{"formula": "Ir2Ni", "sg": "Cm, no. 8", "xc": "r2SCAN", "product of resistivity and electron mean free path along the least favourable axis [×10⁻¹⁶ Ω m²]": 12.8, "current spin polarization [%]": 10}
{"formula": "CaSc3(BO3)4", "sg": "R32", "xc": "r2SCAN", "product of resistivity and electron mean free path along the least favourable axis [×10⁻¹⁶ Ω m²]": 130, "current spin polarization [%]": -100}
{"formula": "Al7Cu5Ca", "sg": "Imm2, no. 44", "xc": "r2SCAN", "product of resistivity and electron mean free path along the least favourable axis [×10⁻¹⁶ Ω m²]": 17.6}
{"formula": "Rh2Ti", "sg": "Cmmm, no. 65", "xc": "r2SCAN", "product of resistivity and electron mean free path along the least favourable axis [×10⁻¹⁶ Ω m²]": 17.4}
{"formula": "NiCu3Al4", "sg": "P4/mmm", "xc": "r2SCAN", "product of resistivity and electron mean free path along the least favourable axis [×10⁻¹⁶ Ω m²]": 14.6}
{"formula": "BaMg4In2", "sg": "R-3m", "xc": "r2SCAN", "product of resistivity and electron mean free path along the least favourable axis [×10⁻¹⁶ Ω m²]": 35.2}
{"formula": "Sc4AsSe2", "sg": "Cmcm, no. 63", "xc": "r2SCAN", "product of resistivity and electron mean free path along the least favourable axis [×10⁻¹⁶ Ω m²]": 33.9}
{"formula": "CuPd4Fe", "sg": "Cmmm, no. 65", "xc": "r2SCAN", "product of resistivity and electron mean free path along the least favourable axis [×10⁻¹⁶ Ω m²]": 14.2, "current spin polarization [%]": 42}